DFT results

Compound, Method, Remark, Longest Mo-Cl bond length within the adsorbate [Å]
Mo((CH3)3CN)2Cl2 adsorbed on Mo(110), rev-vdW-DF2, "some starts fell apart, so it may be short-lived", 2.78